compound  space group  case  theory  result
tetragonal Tl2AsF5  I4mm  -  GGA-PBEsol  lowest optical phonon at the zone centre (negative if imaginary) -26.77 cm⁻¹; mean electronic relative permittivity 3.067; long-wavelength refractive index (mean over directions) 1.751; birefringence (extraordinary less ordinary index) -0.004
alpha-quartz SiO2  -  applied [1-100]–[0001] shear of +4.5%  PET-OMAD-S (machine-learned potential)  lowest optical phonon at the zone centre (negative if imaginary) 115.3 cm⁻¹